DFT results

With r²SCAN, we obtain for CuGeSiP3 in Cm, monoclinic a Cu-site bond length averaged over the 4 nearest neighbours of 2.257 Å. With PET-OMAD-S (machine-learned potential), we obtain for YGaO2S in P4mm, tetragonal a V/N of 15.2 Å³/atom. Calculations on BePbZn2S4 in I-42m, tetragonal (keeping the BeHgZn2S4 lattice) with GLLB-SC yield a calculated energy gap of 1.56 eV. Calculations on Ag2AlBS4 in I-4, tetragonal (-1.5% equibiaxial strain in (001)) with LAK yield a calculated energy gap of 3.01 eV. With PET-MAD-S 1.6 (machine-learned potential), we obtain for Mg3BeH4F4 in C2, monoclinic (remark: doubtful: the cell is unstable against strain in DFT) a G_H of 3.36 GPa, a VRH-averaged elastic modulus E of 8.38 GPa, a VRH Poisson's ratio of 0.246, a polycrystalline longitudinal sound velocity of 2.755 km/s, an isotropic aggregate V_S of 1.599 km/s and a Debye temperature derived from elastic moduli of 205.3 K. Calculations on Sn3S2Se4 in P3m1 with PBEsol+D3(BJ) yield an orientationally averaged effective hole mass (harmonic average) of 0.559 m_0. Calculations on Al3PSb2 in I-4m2, tetragonal (-4.5% equibiaxial strain in (001)) with PBEsol yield a calculated minimum vertical band gap of 0.678 eV. With MS-PBEl, we obtain for AgCoB in P4/nmm, tetragonal (remark: doubtful: it includes the strain energy of another functional's geometry) a formation enthalpy of 0.12 eV/atom.